Calculated properties

Crystal & Symmetry & Case & Theory & Remark & ⁹¹Zr anisotropic hyperfine coupling constant b (A∥ = a + 2b) [MHz] \\
\hline
ordered Hf0.5Zr0.5O2 & #7 & C–Sr complex (C(O)–Sr(Hf)), polar orthorhombic phase, Hf and Zr in alternate (001) planes, charge -1, spin 1/2, on the O site with 2 Hf and 1 Zr at a mean 2.11 Å, about C1 symmetry, nucleus: Zr with 7 O at 2.05 to 2.30 Å, 3.55 Å from the atom with the most spin & PBEsol on HSE06 geometries & the isotropic part lacks core polarization & -1.53 \\
monoclinic zirconium dioxide & - & Nb–O complex (Nb(Zr)–O(i)), charge -2, spin 1/2, about C1 symmetry, nucleus: Zr with 8 O at 2.08 to 2.52 Å, 3.39 Å from the atom with the most spin & PBEsol on HSE06 geometries & hardly checked against measurements for such a metal; the isotropic part lacks core polarization & 0.45 \\
monoclinic HfO2 & P21/c & Zr on Hf's site next to interstitial N, charge +2, spin 1/2, about C1 symmetry, nucleus: Zr with 7 O at 2.07 to 2.29 Å and 1 N at 2.40 Å, part of the defect, 2.4 Å from the atom with the most spin & HSE06 & the isotropic part lacks core polarization & 0.56 \\
ZrSiO4 & I41/amd & interstitial H next to interstitial H, charge -1, spin 1/2, about C1 symmetry, nucleus: Zr with 8 O at 2.19 to 2.33 Å and 1 H at 2.31 Å, with the most spin & HSE06 & hardly checked against measurements for such a metal; this charge is never the stable one; the orbital term is left out, and may be large; the isotropic part lacks core polarization & 22.2 \\
α-quartz silicon dioxide & - & S–Zr complex (S(O)–Zr(Si)), charge -1, spin 1/2, about C1 symmetry, nucleus: Zr with 3 O at 1.97 to 2.00 Å and 1 S at 2.47 Å, part of the defect and with the most spin & HSE06 & hardly checked against measurements for such a metal; the orbital term is left out, and may be large; the isotropic part lacks core polarization & -11.6 \\